| formula | space group | system | functional | remark | result |
|---|---|---|---|---|---|
| InSb (F-43m) with Be replacing 1.56% of the In atoms (2.3×10²⁰ cm⁻³) | - | periodic array of neutral dopants, at the undoped r2SCAN+rVV10 lattice, no spin-orbit coupling | TASK on r²SCAN geometries | not checked against measurements | root-mean-square matrix element for hole scattering by dopants, multiplied by the cell volume, at wavevector transfer 0.42 Å⁻¹ and 0.18 eV from the band edge 22 eV Å³ |
| (110)-oriented aluminum with 4.4 × 10¹⁴ chlorine atoms/cm² added to its bare surface | - | recoil ejection of Al from the surface, kick along the outward normal to the Al atom, which has 7 Al-Al and 2 Al-Cl bonds to the surface and lies 2.12 Å below the highest atom, 0.90 nm² cell at 0 K, one trajectory after a recoil of 10.26 eV | r²SCAN molecular dynamics | - | height of the Al atom above its initial position at 6.36 fs 0.54 Å; height of the Al atom above its initial position at 13.4 fs 1.07 Å; height of the Al atom above its initial position at 21.08 fs 1.50 Å; height of the Al atom above its initial position at 34.41 fs 2.01 Å; height of the Al atom above its initial position at 50.57 fs 2.51 Å; height of the Al atom above its initial position at 68.32 fs 3.02 Å |
| β-Si3N4(0001) with 6.0 NH2 and 6.0 NH per nm² | - | reaction N-Si(NCO)3* + NH3 → N-Si(NCO)2(NH2)* + HNCO (co-reactant's ligand exchange; following N-H* + Si(NCO)4 → N-Si(NCO)3* + HNCO; the grafted Si is bonded to one NH of the surface), 1.50 nm² cell | r²SCAN+rVV10 | other bonds change too | change in zero-point energy from isolated reactants to isolated products -0.01 eV |
| bare Re(0001) | - | ordered monolayer of the phosphonic acid C8H19O3P (R-PO(OH)2 → RPO3H* + ½ H2, R = octyl), 5.08 molecules per nm², 1 per cell | rev-vdW-DF2 | this kind of calculation missed its lab check; such tilts were far too large | tilt angle of the tails relative to the surface normal 33 ° |
| zinc-blende AsGa | F-43m | pair made of a N-for-As substitution and a Be-for-Ga substitution, charge -1, C3v symmetry, local vibrational mode: the 2nd highest of 4, shared by the defect's N and Be, 2-fold degenerate | r²SCAN | - | change in harmonic vibrational frequency on ¹⁵N labelling of the ¹⁴N atom of the defect -11.7 cm⁻¹ |
| Ge(111), with one H on each top Ge atom | - | etch step (*Ge)GeCl3 + Cl(g) → *Ge• + GeCl4(g) (Cl• breaking the last Ge-Ge back bond), 1.25 nm² cell | r²SCAN+rVV10 | not checked against measurements; its electronic state is in doubt | product desorption energy 0.29 eV |
| gas-phase ligand exchange MoCp2Cl2 + Si2H6 → MoHCp2Cl + SiH3SiH2Cl | - | - | ωB97X-D3(BJ) | - | S(products) − S(reactants) at 298 K and 1 bar 6.3 J/(mol K); ΣZPE(products) − ΣZPE(reactants) 2.4 kJ mol⁻¹ |
| interstitially incorporated Rh in amorphous LaAlO<sub>3</sub> | - | charge +1, Fermi level at mid-gap, mean over cells' lowest sites | PBEsol on r²SCAN geometries | not checked against measurements; a learned potential made the glass | dissolution energy relative to bulk Rh 1.99 eV; solution energy relative to a free Rh atom -4.68 eV |
| a-In–Ga–Zn–O with cation ratio In:Ga:Zn = 3:2:1 | - | O atom (bonded to 2 In and 1 Ga; 2.66 Å from the defect) at an O vacancy holding one H (charge -1; as H on metal; the missing O was bonded to 1 In, 2 Ga and 1 Zn; nearest metals Ga at 1.8 Å, In at 1.9 Å, Ga at 2.3 Å, Zn at 2.3 Å and Ga at 3.5 Å) | r²SCAN | not checked against measurements; a learned potential made the glass; metals trap two of the electrons, and in HSE06 such forms are almost never as stable as charge +1; without the cell's charged background, about 0.2 eV higher per unit of positive charge; with the core hole its sign may differ | O 1s XPS binding energy shift (initial-state approximation) referenced to the mean of all O sites in the defect-free film 0.11 eV; initial-state oxygen 1s core-electron binding energy minus that of the same atom without the defect 0.22 eV |
| single niobium adatom at an A-type step, with its square microfacet, on Pd(111) | - | - | transition-state theory on RPBE with PBEsol's prefactor | the same calculation in r2SCAN+rVV10 missed its lab check on barriers; the adatom is metastable, as it's lower once it enters or rearranges the surface; the slab's magnetism may be an artefact | per-path rate constant for interlayer hopping down the step at 25 °C 1.1e-14 s⁻¹; per-path rate constant for interlayer hopping down the step at 100 °C 2.2e-09 s⁻¹; per-path rate constant for interlayer hopping down the step at 250 °C 0.0024 s⁻¹; per-path rate constant for interlayer hopping down the step at 400 °C 5.3 s⁻¹ |
| B4 OZn | - | Tc-for-Zn substitution, charge +1, spin 2, about Cs symmetry | PBEsol on HSE06 geometries | - | net spin magnetization summed over all O sites 0.83 electrons; net spin magnetization summed over all Tc sites 2.94 electrons; net spin magnetization summed over all Zn sites 0.23 electrons |
| otherwise H-covered diamond(001)-2×1 | - | reaction NH3(g) → NH2* + H* (dissociative adsorption) at the two atoms of one dimer (bare C and bare C), 1.01 nm² cell | r²SCAN+rVV10 | - | d(N–C) at the TS (bond formed) 1.95 Å; d(H–C) at the TS (bond formed) 2.51 Å; R(N-H) in the transition-state geometry, bond broken 1.02 Å; lower bound on ν‡ (imaginary mode, absolute value) 299 cm⁻¹ |
| MgZnO<sub>2</sub>, Pmc2₁ phase, with 12.5% of Mg replaced by Al (2.6 × 10^21 cm^-3) | - | ordered alloy, periodic array of neutral dopants, at the undoped r2SCAN lattice, no spin-orbit coupling | r²SCAN | the same calculation in HSE06 missed its lab check | Fermi level position above the VBM 4.139 eV; shift of the absorption edge to higher energy 1.508 eV; optical (conductivity) effective mass of electrons 0.601 mₑ; unscreened free-carrier plasma energy 2.46 eV |
| amorphous ternary oxide containing indium and gallium in a mole ratio of 1 to 1 | - | In atom (bonded to 4 O; to 5 O without the defect; 2.44 Å from the defect) at an O vacancy holding one H (charge +1; as H on metal; the missing O was bonded to 1 In and 2 Ga; nearest metals Ga at 1.9 Å, Ga at 1.9 Å, In at 2.4 Å, In at 3.4 Å and Ga at 3.5 Å) | r²SCAN | such values missed their lab check, which had only other elements; a learned potential made the glass | ¹¹⁵In NQCC (C_Q) -261 MHz; asymmetry parameter of the nuclear quadrupole interaction 0.28 |
| BN | F-43m | O on N's site next to interstitial H, charge +1, spin 1/2, about C3v symmetry, nucleus: N with 4 B at 1.51 to 1.57 Å, 2.05 Å from the atom with the most spin, mean of 3 alike | HSE | this charge is never the stable one | isotropic hyperfine parameter A<sub>iso</sub> of ¹⁴N 2.44 MHz; ¹⁴N dipolar HFCC A<sub>dip</sub> (A∥ = A<sub>iso</sub> + 2A_dip) 2.78 MHz; ¹⁴N nuclear quadrupole coupling constant 0.62 MHz; nuclear quadrupole coupling asymmetry η 0.20; net spin within the atom's Voronoi cell 0.037 electrons; site-projected net spin of s character (PAW sphere) 0.001 electrons |
| zinc-blende GaP | F-43m | Cu-for-Ga substitution, charge -1, spin 1/2, about C1 symmetry, nucleus: P with 4 Ga at 2.36 to 2.39 Å, 5.93 Å from the atom with the most spin | PBEsol on HSE06 geometries | - | net spin within the atom's Voronoi cell 0.033 electrons |